{"formula": "tetragonal CaCo₄B₄", "sg": "P4₂/n", "xc": "r²SCAN", "formation energy [eV/atom]": -0.34}
{"formula": "trigonal Ag₂BaS₂", "sg": "P3̄m1", "xc": "GGA-PBE", "formation energy [eV/atom]": -0.90}
{"formula": "orthorhombic RhOCl₂", "sg": "Immm", "xc": "r2SCAN+rVV10", "formation energy [eV/atom]": -0.69}
{"formula": "W6Co7", "sg": "R-3m", "xc": "r²SCAN", "formation energy [eV/atom]": 0.10}
{"formula": "Mn2FeNiBe4", "sg": "P4/mmm", "xc": "r²SCAN", "formation energy [eV/atom]": -0.21}
{"formula": "monoclinic WReB", "sg": "C2/m", "xc": "r²SCAN", "formation energy [eV/atom]": -0.29}
{"formula": "trigonal Pt₃AlO₂", "sg": "P3̄m1", "xc": "r²SCAN", "formation energy [eV/atom]": -1.37}
{"formula": "hexagonal ThFe₃Ni₂", "sg": "P6/mmm", "xc": "r²SCAN", "formation energy [eV/atom]": -0.11}